First-principles data

Mo4TiSTe9 [Cm] by DFT-HSE06 → calculated bandgap energy 0.0 eV
GaAl₃N₂P₂ [P3m1, no. 156], biaxially strained by +1.5% in the (112̄0) plane by DFT-HSE06 → calculated bandgap energy 0.0 eV
C₄Br₄S₃ [P1̄, no. 2], same cell size and shape as C₄Cl₄S₃ by HSE06+D3(BJ) → calculated bandgap energy 2.4 eV
UPd4Sn [F-43m] by optB88-vdW → calculated bandgap energy 0.0 eV
Sr₂LiAuIn₄ [Amm2, no. 38] by AM05 → calculated bandgap energy 0.0 eV
Ni₂Ru₇ [Immm, no. 71] by AM05 → calculated bandgap energy 0.0 eV
Y₂Pt₄PbGa [P3̄m1, no. 164] by M06-SX → calculated bandgap energy 0.0 eV
PdZn₇ [Fm3̄m, no. 225] by DFT (LDA) → calculated bandgap energy 0.0 eV